## H-covered InN(0001), reaction GeH4(g) + H* → GeH3* + H2(g) (exchange with a surface group; the molecule's H atom bonds to the surface group's H atom, and the rest of the molecule stays on the surface) at a surface In atom, H on three top atoms in four, 1.30 nm² cell
HSE06-D3(BJ)//r²SCAN+rVV10 results
remark: not checked against measurements
E_a from the adsorbed state: 0.83 eV
transition-state energy relative to the separated reactants: 0.19 eV
backward barrier from the adsorbed products: 0.94 eV

## β-Si3N4(0001) with 6.0 NH2 and 6.0 NH per nm², reaction N-SiH3* + N2H4 → N-SiH2(NHNH2)* + H2 (co-reactant's ligand exchange; following N-H* + SiH3(NiPr2) → N-SiH3* + HNiPr2; the grafted Si is bonded to one NH of the surface), 1.50 nm² cell
HSE06-D3(BJ)//r²SCAN+rVV10 with a ωB97M-V cluster correction results
remark: r2SCAN+rVV10 missed its lab check on barriers; a higher saddle may lie on the way; the saddle covers only a later part of the step
activation energy E_a measured from the adsorbed state: 1.54 eV
transition-state energy relative to the separated reactants: 1.12 eV